First-principles data

orthorhombic ZrHf$_3$CN$_3$ (space group No. 71)
functional: HSE06
calculated E$_g$: 0.00 eV

ilmenite-type ZnTiO3 (space group R-3)
functional: PBEsol
atomic volume: 10.2 Å³ per atom